Simulation summary

At the DFT (r2SCAN) level, YAG (Y3Al5O12) [Ia-3d] (at 300 K) shows a cubic anharmonic force as a percentage of the harmonic force at classical thermal displacements of 13, a percentage contribution of four-phonon processes to the scattering of heat-carrying phonons of 2 and a Wigner coherence term as a percentage of total κ$_{L}$ of 11. According to DFT (r2SCAN), the copper zinc tungsten oxide CuZnW$_{2}$O$_{8}$ [P1] (at T = 600 K) has a cubic anharmonic force as a percentage of the harmonic force at classical thermal displacements of 21, a percentage contribution of four-phonon processes to the scattering of heat-carrying phonons of 16 and a Wigner coherence term as a percentage of total κ$_{L}$ of 24. According to r2SCAN+U, the indium tungsten oxide InWO$_{4}$ [Cmmm] (at T = 300 K) has a cubic anharmonic force as a percentage of the harmonic force at classical thermal displacements of 14, a percentage contribution of four-phonon processes to the scattering of heat-carrying phonons of 5 and a Wigner coherence term as a percentage of total κ$_{L}$ of 1. According to DFT (r2SCAN), LaMgB$_{3}$O$_{7}$ [Cmme] (at T = 600 K) has a cubic anharmonic force as a percentage of the harmonic force at classical thermal displacements of 15, a percentage contribution of four-phonon processes to the scattering of heat-carrying phonons of 12 and a Wigner coherence term as a percentage of total κ$_{L}$ of 21. At the r2SCAN+rVV10 level, CuPS$_{4}$ [C2/c] (at T = 300 K) shows a cubic anharmonic force as a percentage of the harmonic force at classical thermal displacements of 17, a percentage contribution of four-phonon processes to the scattering of heat-carrying phonons of 24 and a Wigner coherence term as a percentage of total κ$_{L}$ of 8. According to r2SCAN+rVV10, the potassium sodium aluminum antimonide K$_{6}$Na$_{3}$AlSb$_{4}$ [P6$_{3}$/mmc] (at T = 300 K) has a cubic anharmonic force as a percentage of the harmonic force at classical thermal displacements of 26, a percentage contribution of four-phonon processes to the scattering of heat-carrying phonons of 9 and a Wigner coherence term as a percentage of total κ$_{L}$ of 21. At the r2SCAN+rVV10 level, TeSe2 [C2] (at 300 K) shows a cubic anharmonic force as a percentage of the harmonic force at classical thermal displacements of 20, a percentage contribution of four-phonon processes to the scattering of heat-carrying phonons of 9 and a Wigner coherence term as a percentage of total κ$_{L}$ of 2. At the DFT (r2SCAN) level, the strontium aluminum phosphide Sr$_{3}$Al$_{2}$P$_{4}$ [C2/c] (at T = 600 K) shows a cubic anharmonic force as a percentage of the harmonic force at classical thermal displacements of 26, a percentage contribution of four-phonon processes to the scattering of heat-carrying phonons of 13 and a Wigner coherence term as a percentage of total κ$_{L}$ of 18.